Simulation summary

We ran SevenNet-0 (machine-learned potential) on hexagonal Ti4GaC2As in P-6m2 and found that its volume per atom is 13.7 Å³/atom.
We ran PET-MAD-S 1.6 (machine-learned potential) on monoclinic ordered Ba0.5Sr0.5In2P2 in P2/m and found that its volume per atom is 27.3 Å³/atom.
When Ti3Pt2NiGe3 in Imm2 is calculated with r2SCAN meta-GGA, the volume per atom is 16.6 Å³/atom.
When orthorhombic LaYNi2Ge4 in Amm2 is calculated with r2SCAN meta-GGA, the volume per atom is 18.5 Å³/atom.